[LAK on r2SCAN geometries] gallium zinc oxide (amorphous, 1 Ga per 2 Zn), Zn atom (bonded to 4 O at 1.89 to 2.04 Å), quenched structure 6, no defects (remark: such values missed their lab check; a learned potential made the glass): quadrupole coupling C_Q of ⁶⁷Zn = -20.7 MHz
[LAK on r2SCAN geometries] amorphous In-Zn oxide (In:Zn = 1:3), Zn atom (bonded to 4 O; 2.60 Å from the defect) at an O vacancy holding one H (charge -1; as H on metal; the missing O was bonded to 2 In and 2 Zn; nearest metals Zn at 1.9 Å, In at 1.9 Å, Zn at 2.1 Å, In at 2.4 Å and Zn at 2.7 Å) (remark: such values missed their lab check; a learned potential made the glass; it may ionize in a larger cell; metals trap two of the electrons, and in HSE06 such forms are almost never as stable as charge +1): quadrupole coupling C_Q of ⁶⁷Zn = -16.1 MHz
[r2SCAN meta-GGA] amorphous phase of In-Ga-Zn-O with 1:2:1 cation stoichiometry, Zn atom (bonded to 4 O; 3.89 Å from the defect) at interstitial H (charge -1; as H on metal; nearest metals Zn at 1.7 Å, Ga at 1.9 Å, Zn at 2.4 Å, Ga at 2.5 Å and In at 3.4 Å) (remark: such values missed their lab check; a learned potential made the glass; usually not the lowest form at this charge): quadrupole coupling C_Q of ⁶⁷Zn = 18.1 MHz, field-gradient asymmetry η = 0.80
[r2SCAN meta-GGA] amorphous phase of In-Ga-Zn-O with 1:1:2 cation stoichiometry, Zn atom (bonded to 4 O and 1 H; to 5 O without the defect; 1.77 Å from the defect) at interstitial H (charge -1; as H on metal; nearest metals Zn at 1.8 Å, Zn at 1.8 Å, Zn at 2.5 Å, Zn at 2.7 Å and In at 3.0 Å) (remark: such values missed their lab check; a learned potential made the glass; usually not the lowest form at this charge): quadrupole coupling C_Q of ⁶⁷Zn = 18.0 MHz, field-gradient asymmetry η = 0.63